- bare Si(100), with buckled dimers (p(2×2)) versus amorphous Si2N2O with 1.7 NH2, 3.4 OH and 3.4 NH per nm², initial uptake of AsH3 with no inhibitor, precursor at 10 Pa: transition-state theory on optB88-vdW//r2SCAN+rVV10 (no better than guessing on published processes) (remark: r2SCAN+rVV10 missed its lab check on sticking probabilities; first steps on ideal surfaces, not a film's selectivity; one patch of a glass that a learned potential made; the slab has a lower form; this approach missed its lab check on selectivity) log10 of the uptake rate on bare Si over that on Si2N2O (400 °C) 14.8